crystal	symmetry	system	functional	calculated width of the largest electronic gap close to EF [eV]	calculated energy of the lowest unoccupied state relative to the highest occupied state [eV]
ordered Ga0.75Al0.25P0.5Sb0.5	Cmm2	Sn incorporated on the Ga sublattice (site 2 of 2), substitution level 1/12	HSE06 hybrid DFT	0.734	0.000
FrCuF3	I4/mcm	-	r2SCAN meta-GGA	3.404	0.000
Al6C3N2	R-3m	-	HSE06 hybrid DFT	0.442	0.442
NaAgF2	R-3m	-	HSE06 hybrid DFT	3.620	3.620